DFT results

Formula & Symmetry & Case & Functional & Remark & Total magnetic moment per cell [μ_B] & Largest atomic spin magnetic moment [μ_B] \\
\hline
trigonal As1 Ga1 In2 P2 & P3m1 & germanium substituting for arsenic, substituted fraction x = 1/4 & HSEsol & doubtful & 0.000 & 0.000 \\
monoclinic copper(I) chromite (CuCrO$_2$) & C2/m & neutral interstitial oxygen, supercell size: 32 atoms & GGA-PBEsol & - & 1.957 & 2.694 \\
trigonal Al1 In2 P3 & P3m1 & germanium substituting for phosphorus (next to 1 Al and 3 In), substituted fraction x = 1/12 & RPBE & doubtful: the moment doesn't fit the electron count, so bands are partly filled on this k-mesh & 0.556 & 0.205 \\
trigonal As5 Ga5 In1 Sb1 & P3m1 & neutral antimony-on-gallium antisite defect (site 5 of 5), supercell size: 36 atoms & r²SCAN & doubtful & 0.222 & 0.030 \\
rhombohedral ordered Sc$_{0.5}$In$_{0.5}$N & R-3m & carbon substituting for nitrogen, substituted fraction x = 1/14 & mBJ & - & 1 & 0.321 \\
wurtzite gallium(III) nitride & - & neutral nitrogen vacancy defect, +2% biaxial strain in the (0001) plane, 36-atom supercell & GGA-PBE & doubtful & 0.480 & 0.050 \\
rhombohedral In3 O6 Sc1 & R3 & cadmium substituting for indium (site 2 of 3), 8.33% Cd doping & LDA & - & 1 & 0.127 \\
In3AlO6 & R3 & neutral In vacancy (site 2 of 3), 40-atom cell & GGA-PBE & - & 3 & 0.414 \\
orthorhombic Cr1 N5 Zr4 & Immm & neutral zirconium vacancy defect (site 2 of 2), supercell size: 30 atoms & HSE06 & - & 8.702 & 2.699 \\
AgAuF4 & I4/mcm & neutral Ag vacancy, 24-atom cell & vdW-DF-cx & - & 0.981 & 0.206 \\
rhombohedral Al1 Ga2 O6 Sc1 & R3 & zirconium substituting for scandium, substituted fraction x = 1/4 & WC & doubtful & 0.312 & 0.067 \\
rock-salt tin monotelluride & Fm-3m & neutral tin-on-tellurium antisite defect, supercell size: 32 atoms & GGA-PBEsol & doubtful & 0.483 & 0.067 \\
cubic Al1 Cu1 Ru1 & F-43m & zinc substituting for aluminum, substituted fraction x = 1/8 & GGA-PBE & doubtful & 0.011 & 0.001 \\
monoclinic ordered AlSe$_{0.875}$S$_{0.125}$ & Pm & iodine substituting for selenium (site 5 of 7), substituted fraction x = 1/14 & rSCAN & - & 1 & 0.058 \\
trigonal Cd1 S1 Te5 Zn5 & P3m1 & aluminum substituting for cadmium, substituted fraction x = 1/4 & r2SCAN+D3(BJ)-ATM & doubtful: the moment doesn't fit the electron count, so bands are partly filled on this k-mesh & 0.535 & 0.044 \\
rhombohedral ordered NaCl$_{0.8}$Br$_{0.2}$ & R-3m & neutral chlorine vacancy defect (site 1 of 2), supercell size: 30 atoms & r²SCAN & - & 1 & 0.021 \\
orthorhombic Cu1 Na1 Se1 & Cmme & nickel substituting for copper, (110)-oriented, in-plane biaxial strain of +0.8%, 1 of 8 sites doped & GGA-PBE & - & 1.074 & 0.672 \\
orthorhombic ordered Si$_{0.125}$Ge$_{0.875}$ & Pmm2 & neutral germanium vacancy defect (site 2 of 5), supercell size: 32 atoms & GGA-PBE & doubtful & 0.231 & 0.010 \\
BaPbSn2O6 & I-42m & Sc substituting for Sn, 1 in 6 & GGA-PBE & doubtful: the moment doesn't fit the electron count, so bands are partly filled on this k-mesh & 0.812 & 0.045 \\
orthorhombic ordered Ge$_{1.5}$Si$_{1.5}$N$_4$ & Imm2 & gallium substituting for germanium (6-fold site), substituted fraction x = 1/6 & vdW-DF-cx & doubtful & 0.077 & 0.011 \\
trigonal Ga1 In3 Se3 Te1 & P3m1 & iodine substituting for selenium (site 1 of 3), substituted fraction x = 1/12 & r2SCAN+D3(BJ) & doubtful & 0.108 & 0.008 \\
tetragonal ordered Sc$_{0.75}$In$_{0.25}$N & P4/mmm & neutral scandium vacancy defect (site 2 of 2), supercell size: 32 atoms & vdW-DF & doubtful: the moment doesn't fit the electron count, so bands are partly filled on this k-mesh & 1.134 & 0.214 \\
GeSi3 & P3m1 & neutral Ge vacancy, 36-atom cell & GGA-PBE & doubtful & 0.500 & 0.111 \\
chalcopyrite BeSnAs2 & I-42d & neutral As vacancy, 32-atom cell & GGA-PBEsol & doubtful: the moment doesn't fit the electron count, so bands are partly filled on this k-mesh & 0.607 & 0.052 \\